DFT results

Ca2Mg2SnGe [#74] / DFT-LDA / mixing energy relative to CaMgSn and CaMgGe in the P4/nmm structure: 12.44 meV per atom